DFT results

Crystal & Symmetry & Case & Theory & Remark & Result \\
\hline
α-aluminium oxide & #167 & Zn-Cl pair (Zn$_\text{Al}$–Cl$_\text{O}$), +1 charge state, S = 1/2, symmetry close to C1 & r2SCAN on HSE06 geometries & - & spin population summed over all Al atoms -0.02 electrons; spin population summed over all Cl atoms 0.01 electrons; spin population summed over all O atoms 1.00 electrons; spin population summed over all Zn atoms 0.01 electrons \\
wurtzite aluminium nitride & #186 & W-for-Al substitution (W$_\text{Al}$), q = -1, S = 2, approx. Cs point group & PBEsol on HSE06 geometries & sensitive to the k-mesh & spin population summed over all Al atoms 0.70 electrons; spin population summed over all N atoms 1.01 electrons; spin population summed over all W atoms 2.29 electrons \\
HfSiO4 & I41/amd & Al on Si's site next to Ti on Hf's site, charge 0, spin 1/2, about Cs symmetry & r2SCAN on HSE06 geometries & - & spin population summed over all Al atoms -0.01 electrons; spin population summed over all Hf atoms -0.01 electrons; spin population summed over all O atoms 1.05 electrons; spin population summed over all Si atoms 0.00 electrons; spin population summed over all Ti atoms -0.03 electrons \\
m-hafnium dioxide & - & La-Al pair (La$_\text{Hf}$–Al$_\text{Hf}$), -1 charge state, S = 1/2, symmetry close to C1 & HSE06 & this charge is never the stable one & spin population summed over all Al atoms 0.00 electrons; spin population summed over all Hf atoms -0.03 electrons; spin population summed over all La atoms 0.01 electrons; spin population summed over all O atoms 1.01 electrons \\
ordered Hf$_{0.5}$Zr$_{0.5}$O$_2$ & #7 & Ti-Al pair (Ti$_\text{Hf}$–Al$_\text{Zr}$), polar orthorhombic, layer-by-layer Hf/Zr ordering on (001), defect charge -2, total spin 1/2, defect point group ≈ C1 & HSE06 & - & spin population summed over all Al atoms 0.00 electrons; spin population summed over all Hf atoms 0.01 electrons; spin population summed over all O atoms 0.08 electrons; spin population summed over all Ti atoms 0.90 electrons; spin population summed over all Zr atoms 0.01 electrons \\
α-quartz germanium oxide & - & F-Al pair (F$_\text{O}$–Al$_\text{Ge}$), -1 charge state, S = 1/2, symmetry close to C1 & HSE06 & this charge is never the stable one & spin population summed over all Al atoms 0.00 electrons; spin population summed over all F atoms 0.12 electrons; spin population summed over all Ge atoms 0.51 electrons; spin population summed over all O atoms 0.37 electrons \\